Simulation summary

Crystal; Space group; Case; Functional; Volume [Å³/atom]
TaNb4Ni4P4; #87; -; r²SCAN; 13
Cu2Al2TeS3; #5; -; r2SCAN+rVV10; 20
La3CdAlS7; P63; -; HSE; 23
Ba3Ni2O7; #139; -; r²SCAN; 14
Y5Zn2Bi; #140; -; r2SCAN+rVV10; 26
Co8Al16B; #166; ISPIN = 1; r²SCAN; 13
Sc3RhO; #63; -; r²SCAN; 16
Mg15PdSi8O32; #166; -; r2SCAN0; 9